r2SCAN gives diffusion of interstitial C in NbN (space group P-6m2) (at rest C takes a site of N and pushes that atom out) (remark: not checked against measurements) a migration barrier for diffusion in three dimensions (without zero-point energy) of 2.86 eV and a migration barrier for diffusion in three dimensions (with zero-point energy) of 2.81 eV.